First-principles data

hexagonal close-packed Al
functional: EAM (force field)
elastic constant C44: 16.09 GPa

Ga₄Al₂P₅As [#25]
functional: r2SCAN
formation energy: -0.58 eV per atom